First-principles data

According to DD-PBE0 on HSE06 geometries, Cu in an interstitial position (Cu_{i}) in alpha-aluminum oxide (charge +3, spin 1, about S6 symmetry, nucleus: Al with 6 O at 1.80 to 2.11 Å, 2.85 Å from the atom with the most spin, mean of 6 alike) (remark: the isotropic part lacks core polarization) has a ²⁷Al Fermi contact coupling A_iso of -2.16 MHz and a ²⁷Al anisotropic hyperfine constant b (A∥ = a + 2b) of 0.57 MHz.
At the r2SCAN on HSE06 geometries level, N on the Al site (N_{Al}) in wurtzite aluminum nitride (charge -3, spin 1/2, about C1 symmetry, nucleus: Al with 5 N at 1.83 to 2.17 Å, 1.97 Å from the atom with the most spin) (remark: the isotropic part lacks core polarization) shows a ²⁷Al Fermi contact coupling A_iso of -15.1 MHz and a ²⁷Al anisotropic hyperfine constant b (A∥ = a + 2b) of 0.40 MHz.